At the DFT-r2SCAN level, RbNaI2O6 (Pm, #6) shows a mean electron mass of 0.49 electron masses.
At the DFT (LDA) level, Mo2Pd5Ir intermetallic (Amm2, #38) shows a volume of 14.2 Å³ per atom.
According to LC-ωPBE, 6H-SiC (P6_3mc, #186) (biaxial ε∥ = -0.5%, (10-10) plane) has a computed smallest direct gap of 9.168 eV. Experiment gives unstrained SiC (cubic, F-43m) a smallest direct gap of 6.0 eV (300 K).
According to HSE06+BSE, BaGeF6 (R-3m) (on the lattice of BaSiF6) has a binding energy of the lowest direct exciton of 2.217 eV, an energy of the lowest bright exciton of 7.361 eV and a refractive index at 589 nm with excitons of 1.581.
At the DFT-r2SCAN level, Rh3Al (Pm-3m) shows an electron-phonon coupling constant λ of 0.438 and an electrons' mean free path at 300 K of 4.650 nm.
At the DFT-PBEsol level, Zr4Sc2C3 (C2/m) shows a density of states within about 0.2 eV of the Fermi level of 0.706 states/eV per atom.
According to PET-OMAD-S (machine-learned potential), Mg4NbPN6 (Cm) has a lowest optical phonon at the zone centre (negative if imaginary) of 173.4 cm⁻¹.
At the DFT-PBEsol level, Ga7N2P5 (R3m, #160) shows a volume of 17.5 Å³ per atom.